Crystal  Space group  Case  Method  Remark  Formation energy [eV]
tetragonal La2Ni2GeSi  No. 99  neutral vacancy on the Ni sublattice, 24 atoms per supercell, pure elements as reference  HSE06  doubtful: it includes the strain energy of another functional's geometry  1.50
tetragonal Nb5Au2  No. 139  neutral vacancy on the Nb sublattice (next to 14 Nb), 35-atom simulation cell, Nb-rich chemical potentials  MACE-MPA-0 (machine-learned potential)  -  3.62
orthorhombic Ba2AuCu  No. 26  neutral vacancy on the Cu sublattice, 32 atoms per supercell, pure elements as reference  LDA  doubtful: it includes the strain energy of another functional's geometry  0.26
cubic Cd6SnO8  No. 225  neutral O self-interstitial, 30 atoms per supercell, pure elements as reference  MS0  doubtful: it includes the strain energy of another functional's geometry  1.44
trigonal W5CrN6  No. 156  neutral vacancy on the W sublattice (site 5 of 5), 48 atoms per supercell, pure elements as reference  LDA  doubtful: it includes the strain energy of another functional's geometry  2.52
Cs2K2HgAs2  R-3m  neutral Hg vacancy, 28-atom cell, from the pure elements  r2SCAN+rVV10  -  1.64
monoclinic Mo2V2Se7Te  No. 8  neutral interstitial H atom, 24 atoms per supercell, pure elements as reference  r2SCAN+rVV10  doubtful: it includes the strain energy of another functional's geometry  0.06
cubic TaFe  No. 221  neutral vacancy on the Ta sublattice, 32-atom simulation cell, Ta-rich chemical potentials  SOGGA  doubtful: it includes the strain energy of another functional's geometry  3.36